DFT results

compound & symmetry & system & functional & density of states within about 0.4 eV of the Fermi level [states/eV per atom] \\
\hline
hexagonal WMoCrC₃ & P6̄, #174 & - & optB86b-vdW & 0.274 \\
rhombohedral As₈Se₃ & R3̄m, #166 & sulfur substituting for selenium (6-fold site), 1 of 12 replaced & DFT (LDA) & 0.120 \\
ScNiZn4 & Pmma & Ta substituting for Sc, 1 in 4 & DFT (LDA) & 0.473 \\
MgLaPt & P31m & - & DFT-PBEsol & 0.709 \\